formula & space group & case & theory & remark & result \\
\hline
tetragonal CaZr$_2$Ni$_2$ & #139 & lattice fixed to that of CaZr$_2$Ir$_2$ & HISS & without LO-TO splitting & ω$_{max}$(Γ) 205 cm^-1 \\
TaNbMoNi & F-43m & - & WC & - & cell volume per atom 15.4 A^3/atom \\
tetragonal Cs$_2$BaSrCl$_6$ & #83 & - & PBEsol+D3 & - & formation energy from the elements -2.62 eV atom⁻¹ \\
tetragonal Ir$_2$PdGa & #123 & lattice fixed to that of Ir$_2$NiGa & OFR2 & - & density of states N(E) averaged over approximately E$_F$ ± 0.2 eV 0.657 states/eV per atom; average band velocity magnitude at E$_F$ 4.086 10⁵ m/s \\
tetragonal Mo$_2$Al & #140 & - & PBEsol & without LO-TO splitting & ω$_{max}$(Γ) 521 cm^-1 \\
tetragonal TiPdCuAu & #119 & - & r2SCAN & - & cell volume per atom 14.8 A^3/atom \\
RbTaF6 & Fm-3m & +3% uniaxial strain along [111], other dimensions held & GW (G0W0@r²SCAN) & - & calculated direct gap E$_g$,dir 11.38 eV \\
orthorhombic BN & #42 & +3.6% [001]/[010] shear strain & BEEF-vdW & doubtful: it relaxed to a cell whose proportions differ from the given one's by over 8% & lowest zone-center optical phonon frequency (negative if imaginary) 764.8 cm^-1 \\
monoclinic Ba$_2$Y$_2$O$_5$ & #12 & - & PBEsol & - & lowest zone-center optical phonon frequency (negative if imaginary) 86.59 cm^-1; one-third of the trace of the high-frequency dielectric tensor 4.290; lattice thermal conductivity at 300 K, averaged over x, y and z 4.565 W/m-K; orientation-averaged phonon thermal conductivity at 300 K for isotopically pure material 4.572 W/m-K; mean long-wavelength refractive index 2.071 \\
tetragonal Al$_3$P$_2$Sb & #119 & -1% (001) biaxial strain & PET-OMat-S (machine-learned potential) & - & cell volume per atom 23.4 A^3/atom \\
monoclinic Ag$_2$HgSiTe$_2$Se$_2$ & #7 & - & r2SCAN & - & formation energy from the elements -0.23 eV atom⁻¹ \\
tetragonal InAuSn & #139 & - & r2SCAN & without LO-TO splitting & ω$_{max}$(Γ) 155 cm^-1 \\